Calculated properties

When unstrained Ga2Se3 (α, sphalerite, F-43m) is measured, the smallest direct gap is 2.1 eV. According to GW (G₀W₀@r²SCAN), Ga2Se3 (space group I41md, tetragonal) (+2.4% biaxial strain in the (001) plane, other dimensions held) has a calculated direct band gap of 3.125 eV.

According to LDA, ZnAl2B6 (space group P6/mmm) (on the lattice of MgAl2B6) has a calculated bandgap energy of 0.00 eV.